Simulation summary

rev-vdW-DF2 gives an ordered monolayer of the phosphonic acid C18H39O3P (R-PO(OH)2 → RPO3H* + ½ H2, R = octadecyl) on clean Ta(110) single-crystal surface (5.21 molecules per nm², 2 per cell) a mean number of bonds to the surface of 3 per molecule. rev-vdW-DF2 predicts that an ordered monolayer of the thiol C6H6S (R-SH → RS* + H*, R = phenyl, H* on a surface anion) on bare α-Al2O3(1-102) slab (2.74 molecules per nm², 2 per cell) has a mean number of bonds to the surface of 1 per molecule and a mean bond length from the molecule's S to the surface's Al of 2.35 Å.